DFT results

| Compound | Case | Theory | Ground-state Bader charge of O [e] | O Bader charge variation ΔQ with respect to the perfect lattice [e] |
|---|---|---|---|---|
| α-quartz SiO2 | complex of an O interstitial and a C-for-Si substitution, charge 0, atom: O with 1 C at 1.41 Å and 1 O at 1.46 Å, part of the defect | r²SCAN | -0.61 | 1.01 |